Within HSE03, Cu2SiO3 (Cmc2_1) is found to have a calculated band gap of 2.63 eV.